Crystal & Case & Method & Remark & Ir 4f7/2 core-level binding energy (CLBE, Fermi-level reference, aligned to one measured peak) [eV] & Ir 4f7/2 chemical shift referenced to the substrate's own Ir 4f7/2 line [eV] \\
\hline
0.25 ML O(fcc)/Ir(111)-(2×2) & surface Ir atom (bonded to 9 Ir, and to Si of the adsorbate; 1.2 Å below the adsorbate-free surface's top heavy atom) beside intact adsorbed SiCl2, adsorbate coverage of 0.98 per nm² & PBEsol ΔSCF on r²SCAN+rVV10 geometries & its lab check passed, but had no case like this; a bond of the surface opens & 60.56 & -0.25 \\